We ran r2SCAN on BaSrCa (Fmm2) and found that its net magnetization is 0.00 μB per atom.